hydroxylated α-Al<sub>2</sub>O<sub>3</sub>(0001) slab carrying 15.3 bridging OH groups per square nanometer of surface, Ta atom (in Br5Ta; bonded to 5 Br, and to O of the surface) of reacted TaBr5 (turned into Br5HOTa (with OH from the slab, with no bond to the surface)), coverage 0.73 per nm² | r2SCAN ΔSCF on r2SCAN+rVV10 geometries (remark: not checked against measurements; other products may be lower; less sure for a transition metal in a compound) | Ta 4f7/2 CLS in the initial-state approximation, relative to Ta bonded to 5 Br in an isolated TaBr<sub>5</sub> molecule: -1.66 eV